DFT results

| Compound | Symmetry | Case | Theory | Remark | Result |
|---|---|---|---|---|---|
| reaction SiH2Cl2* → SiHCl2* + H* on Ru/Si-terminated CsCl-type RuSi(110) with 16.5 Ru per nm² preadsorbed | - | cell cross-section 0.97 nm^2 | RPBE//rev-vdW-DF2 | the surface itself rearranges; the program warned about an electronic state; no saddle was found on the path; it binds differently on the clean surface; further bonds break past the saddle; the top lies below the separated reactants or products | difference in the proposed energy profile's maximum, precovered minus clean surface, with the gas phase as energy zero 0.55 eV |
| bare, unpassivated NiSi(010) (space group No. 62, Pnma setting, b shortest) | - | surface Ni atom (bonded to 4 Si, and to F of the adsorbate; 0.1 Å above the adsorbate-free surface's top heavy atom) beside intact adsorbed SF4, θ = 0.89 nm⁻² | r2SCAN ΔSCF on r2SCAN+rVV10 geometries | its lab check passed, but had no case like this; the thin slab distorts; the surface is metastable, as it has a lower form; at best metastable, as a reacted form is lower | ΔBE(Ni 2p3/2) vs. the substrate peak -0.93 eV; Ni 2p3/2 initial-state shift vs. the substrate line -0.86 eV; Ni 2p3/2 core-level shift from the substrate line (final-state part only) -0.07 eV |
| prereaction complex for gas-phase formation of Hf(CH3CH2O)F3 and HF from HfF4 and CH3CH2OH by protonolysis | - | total electron spin 0 | PW6B95-D3(BJ)//ωB97X-D3(BJ) | not checked against measurements | enthalpy at 298 K with respect to the infinitely separated reactants -87.9 kJ/mol |
| PtO(acac)* → PtO* + acac* on Pt(111) | - | acac: acetylacetonate | r2SCAN+rVV10//rev-vdW-DF2 | the same calculation in rev-vdW-DF2 missed its lab check; may include the slab's own magnetism | forward activation barrier from the adsorbed reactant 1.27 eV |
| SiH3Cl* → SiH2Cl* + H* on Si-terminated PtSi(011) (b < a < c) with 5.1 F nm⁻² preadsorbed | - | cell cross-section 1.58 nm^2 | rev-vdW-DF2 | - | breaking Si-H bond distance at the TS 1.82 Å; transition-state imaginary-mode wavenumber with immobile slab atoms, sign dropped 113 cm-1; net adsorbate charge at the transition state from Bader analysis 0.28 e; ZPE correction to the forward barrier -0.03 eV |
| SiCl4 on Co/Si-terminated CoSi(100) with 3.2 Me-amd nm⁻² preadsorbed | - | 1.56 nm² cell, Me-amd: N,N'-dimethylacetamidinate | r2SCAN+rVV10//rev-vdW-DF2 | the same calculation in rev-vdW-DF2 missed its lab check on clean surfaces; the layer has a lower arrangement that the search missed; the slab's lower magnetic state isn't used | E_ads (negative if bound) -0.52 eV |
| clean anatase TiO2(101) surface | - | O atom (bonded to C, and to Ti of the surface) of intact adsorbed EtCOOH, θ = 0.86 nm⁻² | r2SCAN ΔSCF on r2SCAN+rVV10 geometries | not checked against measurements | core-level O 1s binding-energy shift relative to O bonded to C in gaseous EtCOOH -0.19 eV; initial-state part of the O 1s shift (relative to O bonded to C in gaseous EtCOOH) 1.52 eV; final-state (screening) part of the O 1s shift (relative to O bonded to C in gaseous EtCOOH) -1.71 eV |
| polar orthorhombic (Pca21) HfO2 with In on 6.25% of the cation sites and compensating vacancies on 1.56% of the O sites | - | (111) film at -2% biaxial strain, one quasi-random Hf30In2O63 cell, uniform polarization reversal through the tetragonal structure | HSE06 on r2SCAN+rVV10 geometries | the tetragonal structure is distorted | computed band gap (at the transition state) 4.8 eV |
| bare zinc-blende ZnS(110) | - | etch step *Zn + *SH + HCl(g) → *Zn-Cl + H2S(g) (HCl turning SH into H2S; once the site has reacted with 1 HCl), 1.22 nm² cell | HSE06-D3(BJ)//r2SCAN+rVV10 | not checked against measurements; a barrierless path may exist; a better way to the gas may need less; a higher saddle may lie on the way | largest cumulative energy rise from any state to a later one on the reaction and desorption pathway 1.09 eV |
| clean (111)-oriented copper surface | - | one impact of a neutral 5 eV O atom, incidence along the surface normal, impact parameters of 0.71 Å and 1.90 Å with respect to two first-layer Cu atoms, surface temperature 0 K, depth counted downward from the top host atom | r2SCAN molecular dynamics | one trajectory, not a mean | instantaneous penetration depth of the projectile at 40.4 fs -1.22 Å; instantaneous penetration depth of the projectile at 47.9 fs -1.45 Å; instantaneous penetration depth of the projectile at 89.8 fs -1.71 Å; instantaneous penetration depth of the projectile at 133.6 fs -1.77 Å; instantaneous penetration depth of the projectile at 184.5 fs -1.14 Å; instantaneous penetration depth of the projectile at 271 fs -2.27 Å |
| the aqueous cleavage of the Si-Si bond of SiH3-SiH3 (a cluster model of silicon) by F⁻ | - | no further explicit waters, etchant at 1 mol/L, associative path | LC-ωPBE-D3(BJ)/SMD//B3LYP-D4 | this method missed its lab check; rough, as its top isn't a saddle; with so few waters the barrier may be far off | largest free energy barrier at 25 °C measured from the reactants or any preceding minimum 50.9 kJ/mol; log10 of the per-bond transition state theory rate in s⁻¹ at 25 °C in 1 M etchant 3.9 |
| second transition state in the aqueous cleavage of the Si-Si bond of Si(SiH3)(OH)2-SiH3 (a cluster model of silicon) by F⁻ | - | 4 further explicit waters, etchant at 1 mol/L, associative path; at this point: Si-Si breaks | B3LYP-D4/C-PCM | - | r(Si–Si_leaving) 3.254 Å; imaginary frequency (absolute value) 65 cm-1 |
| bare Rh(111) | - | C atom (bonded to 3 H and C; one of 2 alike) of intact adsorbed Ru(EtCp)2, coverage 1.01 per nm² | PBEsol ΔSCF on r2SCAN+rVV10 geometries | not checked against measurements; partly dissociated, with a bond stretched by over 18% | core-level C 1s binding-energy shift (relative to C bonded to 3 H and C in gaseous Ru(EtCp)2, after adding the adsorbate-free surface's work function) -0.23 eV |
| gallium zinc oxide (amorphous, 5 Ga per 1 Zn) | - | Zn atom (bonded to 4 O; 2.93 Å from the defect) at an O vacancy holding two H (charge 0; as two H on metals; the missing O was bonded to 3 Ga; nearest metals Ga at 1.8 Å, Ga at 2.1 Å, Ga at 2.2 Å, Ga at 3.1 Å and Zn at 3.4 Å) | DFT-r2SCAN | not checked against measurements; a learned potential made the glass; with the core hole its sign may differ | initial-state zinc 1s core-electron binding energy minus its mean value in the film without defects -0.21 eV; change in the atom's initial-state Zn 1s binding energy on introducing the defect -0.08 eV |
| 4H-SiC | P63mc | interstitial C next to interstitial O, 4H polytype, charge -2, C1 symmetry, local vibrational mode: the 4th highest of 4 found about its light atoms, in a phonon gap | DFT-r2SCAN | its lab check passed, but had no case like this | harmonic isotope shift ν(¹³C) − ν(¹²C) for substitution of the defect C atom -2.1 cm-1; harmonic ¹⁶O → ¹⁸O isotope shift for the defect O atom -1.3 cm-1 |
| HF2⁻-induced splitting of YCl2(H2O)-OY(OH)2(H2O) (Y2O3 model cluster) at its Y–O bond under aqueous conditions | - | 3 additional explicit water molecules, 1 M etchant, alternative to the lowest pathway found, incoming group binds to the metal first | PBE0-D3(BJ)/SMD//B3LYP-D4 | this method missed its lab check; the metal has fewer neighbors than in many solids, so may react far more easily than its film; the metal may hold too few waters; ωB97M-V's barriers on metals are below measured ones; forms with a further bridge, which can be much lower, were left out | largest free energy barrier at 25 °C measured from the reactants or any preceding minimum 57.0 kJ/mol |